| compound | case | functional | remark | activation barrier (from the adsorbed state) [eV] | transition-state energy (relative to the separated reactants) [eV] | reverse barrier (from the adsorbed products) [eV] |
|---|---|---|---|---|---|---|
| SiO2 (amorphous, Si-CH3 coverage 4.1 nm⁻²) | etch step (*O)2Si(CH3)2 + HF(g) + H2O(g) → (*O)2SiF(CH3) + CH4(g) + H2O(g) (HF replacing CH3, with H2O as the proton's relay), at the Si that starts bonded to O at 1.64, O at 1.65, C at 1.84 and C at 1.85 Å, whose 1.85 Å bond breaks, 1.45 nm² cell | HSE06-D3(BJ)//r2SCAN+rVV10 with a CCSD(T) cluster correction | r2SCAN+rVV10 missed its lab check on barriers; may include the release of crowding strain; one patch of a glass that a learned potential made; one site of one small amorphous model | 2.35 | 1.49 | 3.56 |